Computed values

PBE+D3(BJ) gives Pb substituting for In (site 2 of 2) in ε-InSe [P-6m2] (1 in 16) an energy of substitution of 1.14 eV. PBE+D3(BJ) predicts that Li12Cl9I2Br [C2/m] has a mixing energy relative to Li4Cl3Br and Li4Cl3I in the R-3m structure of 1.351 meV atom⁻¹.